Formula; Case; Method; Remark; Hf 4f7/2 core ionization energy (relative to the vacuum level of the surface with no adsorbate, calibrated using one experimental peak) [eV]
monoclinic HfO2(-111) hydroxylated to 2.3 bridged and 2.3 terminal OH groups/nm²; "surface Hf atom (bonded to 6 O, and to Cl of the adsorbate; 1.9 Å below the adsorbate-free surface's top heavy atom; one of 2 alike) beside intact adsorbed WCl6, θ = 0.76 nm⁻²"; r²SCAN ΔSCF on r²SCAN+rVV10 geometries; "its lab check passed, but had no case like this; its calibration, in a metal, may not carry over; at best metastable, as a reacted form is lower; a bond of the surface opens; less sure for a transition metal in a compound"; 21.44